Calculated properties

At the r2SCAN+rVV10 level, Ba4IrAuBr2 in P2/m shows an Im ε_inter at ħω = 3 eV of 6.2 and an Im ε_inter at ħω = 5 eV of 4.4. At the r2SCAN+U+rVV10 level, V3OF11 in P1, triclinic shows an in-plane conduction-band effective mass of 7.3 m_0, a conduction-band density-of-states effective mass of 10 m_0, a Nc at 300 K of 8e+20 cm^-3, a CB1–CB2 separation within the CBM spin channel of 0.18 eV, a spin splitting between the conduction band edges of 0.32 eV and a hole DOS effective mass of 18 m_0.